Calculated properties

| Compound | Case | Theory | Remark | Energy relative to the polar phase [meV per 4-atom cell] |
|---|---|---|---|---|
| 1L-SnS (SnS-type) | at +4% strain along the armchair axis with the other axis held, in a form that is relaxed from a start with the two planes slid opposite ways, and the metals close together between the chalcogens, on the polar form's lattice | r2SCAN+rVV10 | not checked against measurements | 295.13 |